SrPdP in P213 by r2SCAN, from the Fermi surface -> mean intraband plasma frequency 1.20 eV